{"compound": "amorphous InGaZnO4", "system": "In atom (bonded to 5 O; to 6 O without the defect; 2.20 Å from the defect) at an O vacancy (charge +2; the missing O was bonded to 1 In, 1 Ga and 1 Zn; nearest metals In at 2.2 Å, Ga at 2.4 Å, Zn at 2.7 Å, Zn at 2.8 Å and In at 3.2 Å)", "method": "LAK on r2SCAN geometries", "remark": "such values missed their lab check, which had only other elements; a learned potential made the glass", "¹¹⁵In C_Q [MHz]": 188}